First-principles data

crystal & space group & method & result & experiment \\
\hline
RhSbSe & P213, no. 198 & r2SCAN+rVV10 & modulus of rigidity (G) 77 GPa; Young's modulus 193 GPa & - \\
MoTeSe & Pm, no. 6 & r2SCAN+rVV10 & modulus of rigidity (G) 27 GPa; Young's modulus 66 GPa & - \\
Hg2SiTe4 & I-42m & r2SCAN+rVV10 & modulus of rigidity (G) 13 GPa; Young's modulus 34 GPa & - \\
CaAl2Si2-type BaMg2As2 & - & r²SCAN & modulus of rigidity (G) 37 GPa; Young's modulus 88 GPa & - \\
La2ZnO2 & I4/mmm, no. 139 & r²SCAN & modulus of rigidity (G) 22 GPa; Young's modulus 58 GPa & - \\
CsBaSb & P63/mmc & r²SCAN & modulus of rigidity (G) 15 GPa; Young's modulus 38 GPa & - \\
ZrNb3 & Fm-3m, no. 225 & r²SCAN & modulus of rigidity (G) 20 GPa; Young's modulus 57 GPa & Nb0.75Zr0.25 (alloy): Young's modulus = 77.2 GPa (polycrystal, 77 K, 0.25 mm wire) \\
Li2MnSi2O6 & Fdd2 & r2SCAN+U & modulus of rigidity (G) 37 GPa; Young's modulus 95 GPa & - \\
BiSnTe & P-3m1, no. 164 & r²SCAN & modulus of rigidity (G) 28 GPa; Young's modulus 68 GPa & - \\
BiAsO3 & P21/c & r2SCAN+D4 & modulus of rigidity (G) 27 GPa; Young's modulus 65 GPa & - \\
LiY2Mg2AlB12 & Pnma, no. 62 & r²SCAN & modulus of rigidity (G) 155 GPa; Young's modulus 355 GPa & - \\
cubic mercuric fluoride & - & r²SCAN & modulus of rigidity (G) 19 GPa; Young's modulus 53 GPa & - \\
K4CuIn5Se10 & I-4, no. 82 & r2SCAN+rVV10 & modulus of rigidity (G) 11 GPa; Young's modulus 29 GPa & - \\
Hg2CdS3 & C2 & r²SCAN & modulus of rigidity (G) 14 GPa; Young's modulus 35 GPa & - \\
Ba3SrHgMn2O9 & P321, no. 150 & r2SCAN+U & modulus of rigidity (G) 50.3 GPa; Young's modulus 130 GPa & - \\
Ba3LaLu2ScO9 & R3, no. 146 & r²SCAN & modulus of rigidity (G) 52 GPa & - \\
Ag7CuI8 & F-43m, no. 216 & r2SCAN+rVV10 & modulus of rigidity (G) 5 GPa; Young's modulus 13 GPa & - \\
Hg2PI & I-42d & GGA-PBEsol & modulus of rigidity (G) 11 GPa; Young's modulus 29 GPa & - \\
Bi2SnS4 & Pnma, no. 62 & r²SCAN & modulus of rigidity (G) 13 GPa; Young's modulus 34 GPa & - \\
Ca4CrRhV2O12 & P-1, no. 2 & r2SCAN+U & modulus of rigidity (G) 98 GPa; Young's modulus 251 GPa & - \\
NbP2 (niobium diphosphide) & C2/m, no. 12 & r²SCAN & modulus of rigidity (G) 111 GPa; Young's modulus 271 GPa & - \\
Ba2Sr3P3H & C2/m & r²SCAN & modulus of rigidity (G) 24 GPa; Young's modulus 60 GPa & - \\
Sc3HfTiN5 & R3m, no. 160 & r²SCAN & modulus of rigidity (G) 183 GPa; Young's modulus 437 GPa & - \\
KNbTe2 & R3m, no. 160 & r2SCAN+rVV10 & modulus of rigidity (G) 31 GPa; Young's modulus 77 GPa & - \\
LiMgB3C3 & P6322, no. 182 & r²SCAN & modulus of rigidity (G) 127 GPa; Young's modulus 304 GPa & - \\
Ir4Ge3Sb6Te3 & R-3, no. 148 & r²SCAN & modulus of rigidity (G) 67 GPa; Young's modulus 165 GPa & - \\
Cu2Se (copper(I) selenide) & P-1, no. 2 & r2SCAN+rVV10 & modulus of rigidity (G) 14 GPa; Young's modulus 40 GPa & - \\
Cu3HfTa3O11 & C2/c, no. 15 & r²SCAN & modulus of rigidity (G) 36 GPa; Young's modulus 102 GPa & - \\
GeSi7C8 & P-4m2 & r²SCAN & modulus of rigidity (G) 197 GPa; Young's modulus 457 GPa & - \\
CuTe (copper monotelluride) & P4/nmm, no. 129 & r2SCAN+D4 & modulus of rigidity (G) 14.7 GPa; Young's modulus 38.4 GPa & - \\
VCoSi & P-62m, no. 189 & r²SCAN & modulus of rigidity (G) 123 GPa; Young's modulus 305 GPa & - \\
Cu2Be4SiO8 & P42/mcm, no. 132 & r2SCAN+U & modulus of rigidity (G) 78 GPa; Young's modulus 205 GPa & - \\